First-principles data

Task: estimate the PBEsol result for Mg4ZnO5 (Immm) (at 4 GPa).
Answer: calculated band gap 3.4 eV

Task: estimate the r2SCAN result for MnCo2Ga3 (P4/mmm) (-3.6% biaxial strain in the (110) plane).
Answer: net spin moment 0.4 μ_B/atom

Q: What does r2SCAN give for CaPt6B2 (P6/mmm)?
A: The e-ph resistivity at 300 K (I ∥ ab) is 8.470 μΩ-cm, the phonon-limited resistivity along the c axis at 300 K is 6.872 μΩ-cm, the EPC constant λ is 0.202 and the average distance an electron travels between collisions at 300 K is 19.20 nm.

Q: What does rVV10 give for 2H-WTe₂?
A: The E_form is 0.0 eV per atom.
When WTe2 (Pmn21) is measured, the formation enthalpy is -38 kJ/mol (single crystal, 298.15 K, fluorine combustion calorimetry).

Task: estimate the HSE06+D3(BJ) result for InBr₂I (P1̄) (under 2 GPa).
Answer: calculated smallest valence-to-conduction band gap at the same k-point 3.150 eV

Task: estimate the r2SCAN+D3(BJ) result for H₂HgF₄ (C2/m) (remark: doubtful: two programs disagree under rVV10).
Answer: calculated smallest valence-to-conduction band gap at the same k-point 3.513 eV

Task: estimate the PBEsol result for Mg₂Pd₃Sb (P3̄m1) (remark: without LO-TO splitting).
Answer: ω_max(Γ) 265 cm^-1

Q: What does HSE06 give for Fr₂Na₃Cl₅ (C2/m)?
A: The lowest zone-centre optic mode frequency (negative when imaginary) is 35.52 cm^-1.

Task: estimate the PBEsol result for BeInAlS4 (I-4).
Answer: static dielectric constant ε0 9

Q: What does r2SCAN+D3(BJ) give for LaFI₂ (P6₃/mmc)?
A: The E_form is -2.9 eV per atom.

Task: estimate the r2SCAN+SOC result for SrAgCuSi2 (I-4m2).
Answer: E_form -0.3 eV per atom

Task: estimate the mBJ result for CsInO₂ (R3m) (remark: doubtful).
Answer: hole effective mass mh* harmonically averaged over directions 2.109 m0

Q: What does r2SCAN+D3(BJ) give for Nb₈Tl (Fmmm) (using the Nb₈Al cell parameters)?
A: The density of electronic states g(E) within roughly 0.2 eV on either side of the Fermi level is 0.822 states/eV per atom.

Q: What does r2SCAN give for PtPd (P6₃/mmc) (using the PtAu cell parameters)?
A: The ⟨dNN⟩ is 2.810 angstrom and the mean bond length between the Pd site and its 12 nearest neighbours is 2.849 angstrom.

Q: What does HSE06+BSE give for SrBi₂Al₂O₇ (R32)?
A: The lowest direct exciton binding energy is 0.708 eV, the excitation energy of the lowest-lying bright excitonic state is 3.895 eV and the refractive index n at 589 nm with electron-hole interaction is 2.049.

Task: estimate the PBEsol result for Zr4Sc2C3 (C2/m).
Answer: speed of sound (longitudinal, polycrystalline) 6.042 km s⁻¹, S-wave velocity of the polycrystalline material 3.408 km s⁻¹ and θD from elastic constants 440.2 K